{"formula": "ordered VBr₂.₅Cl₀.₅", "sg": "#1", "xc": "r²SCAN+U+rVV10", "hole eff. mass (a direction) [m₀]": 6.3, "hole effective mass at 18° from the normal to the ab plane [m₀]": 22}
{"formula": "YCuSnSe3", "sg": "P21/m", "xc": "r²SCAN+rVV10", "hole eff. mass (b direction) [m₀]": 0.73, "hole effective mass at 15° from the normal to the ab plane [m₀]": 3.6, "hole effective mass at 15° from the a axis [m₀]": 5.6}
{"formula": "CsErP₄O₁₂", "sg": "#14", "xc": "r2SCAN", "hole effective mass at 4° from the a axis [m₀]": 17, "hole eff. mass (b direction) [m₀]": 42, "hole effective mass at 4° from the normal to the ab plane [m₀]": 46}
{"formula": "C₁₆H₁₈Cl₂N₂OZn", "sg": "#2", "xc": "r²SCAN+rVV10", "effective mass of holes in a direction inclined at 4° to [11̄0] [m₀]": 7.5, "effective mass of holes in a direction inclined at 2° to [110] [m₀]": 9.1}
{"formula": "Li₆Po₂Se", "sg": "#139", "xc": "r2SCAN", "effective mass of holes in the a–b plane [m₀]": 0.53, "hole effective mass along the c axis [m₀]": 1.1}
{"formula": "hexagonal HgO", "xc": "r²SCAN+rVV10", "effective mass of holes in the a–b plane [m₀]": 2.1, "hole effective mass along the c axis [m₀]": 1.5}
{"formula": "C₁₃H₁₆N₂O₆S", "sg": "#1", "xc": "r²SCAN+rVV10", "effective mass of holes in a direction inclined at 10° to [011̄] [m₀]": 20, "hole effective mass at 15° from the a axis [m₀]": 44}
{"formula": "Na₂CaHfS₄", "sg": "#10", "xc": "r2SCAN", "hole eff. mass (b direction) [m₀]": 0.33, "hole effective mass at 2° from the a axis [m₀]": 1.1, "hole effective mass at 2° from the normal to the ab plane [m₀]": 9.7}
{"formula": "C4H9NO4S", "sg": "Pc", "xc": "r²SCAN+rVV10", "hole effective mass at 12° from the a axis [m₀]": 1.5, "hole eff. mass (b direction) [m₀]": 2.9, "hole effective mass at 12° from the normal to the ab plane [m₀]": 5.0}
{"formula": "Sr4BiPI2", "sg": "P2/m", "xc": "r²SCAN+rVV10", "hole eff. mass (b direction) [m₀]": 0.29, "effective mass of holes in a direction inclined at 10° to [101] [m₀]": 3.6, "effective mass of holes in a direction inclined at 11° to [101̄] [m₀]": 18}
{"formula": "CaPmCuSe₃", "sg": "#11", "xc": "r²SCAN+rVV10", "hole eff. mass (b direction) [m₀]": 0.38, "effective mass of holes in a direction inclined at 9° to [101] [m₀]": 16, "effective mass of holes in a direction inclined at 5° to [101̄] [m₀]": 39}
{"formula": "LiLa₂NbO₆", "sg": "#14", "xc": "r2SCAN", "hole mass 15° off the c-axis [m₀]": 3.2, "hole eff. mass (b direction) [m₀]": 4.6, "hole effective mass at 15° from the normal to the bc plane [m₀]": 6.0}
{"formula": "MnAs3O9", "sg": "C2221", "xc": "r²SCAN+U", "hole eff. mass (b direction) [m₀]": 7.5, "hole eff. mass (a direction) [m₀]": 12, "hole effective mass along the c axis [m₀]": 15}
{"formula": "Rb3AlAs2", "sg": "Ibam", "xc": "r²SCAN+rVV10", "hole effective mass along the c axis [m₀]": 0.67, "hole eff. mass (a direction) [m₀]": 0.67, "hole eff. mass (b direction) [m₀]": 7.1}
{"formula": "PdAuTeO6", "sg": "C2/c", "xc": "r2SCAN", "effective mass of holes in a direction inclined at 4° to [101̄] [m₀]": 1.9, "hole eff. mass (b direction) [m₀]": 2.7, "effective mass of holes in a direction inclined at 30° to [101] [m₀]": 3.1}
{"formula": "RbCr(SO₄)₂", "sg": "#147", "xc": "r²SCAN+U", "effective mass of holes in the a–b plane [m₀]": 11, "hole effective mass along the c axis [m₀]": 24}
{"formula": "Sr₃CrP₃", "sg": "#64", "xc": "r²SCAN+rVV10", "hole eff. mass (a direction) [m₀]": 2.0, "hole eff. mass (b direction) [m₀]": 2.2, "hole effective mass along the c axis [m₀]": 3.1}
{"formula": "CaAl₂Se₂S₂", "sg": "#66", "xc": "r2SCAN", "hole effective mass along the c axis [m₀]": 0.37, "hole eff. mass (a direction) [m₀]": 1.5, "hole eff. mass (b direction) [m₀]": 2.2}
{"formula": "Sn₄OSe₃", "sg": "#31", "xc": "r²SCAN+rVV10", "hole effective mass along the c axis [m₀]": 0.23, "hole eff. mass (b direction) [m₀]": 0.56, "hole eff. mass (a direction) [m₀]": 1.9}
{"formula": "C₂₆H₃₂N₄NiO₄P₂S₄", "sg": "#2", "xc": "r²SCAN+rVV10", "hole eff. mass (a direction) [m₀]": 31}
{"formula": "MgAu2F12", "sg": "P-4m2", "xc": "r²SCAN+rVV10", "effective mass of holes in the a–b plane [m₀]": 5.4, "hole effective mass along the c axis [m₀]": 3.4}
{"formula": "Cs2Si(OH)6", "sg": "R-3", "xc": "r2SCAN", "effective mass of holes in the a–b plane [m₀]": 15, "hole effective mass along the c axis [m₀]": 17}
{"formula": "KTbTe₄", "sg": "#125", "xc": "r²SCAN+rVV10", "effective mass of holes in the a–b plane [m₀]": 0.26, "hole effective mass along the c axis [m₀]": 19}
{"formula": "V₂O₅", "sg": "#62", "xc": "r²SCAN+rVV10", "hole eff. mass (b direction) [m₀]": 2.1, "hole eff. mass (a direction) [m₀]": 3.6, "hole effective mass along the c axis [m₀]": 5.3}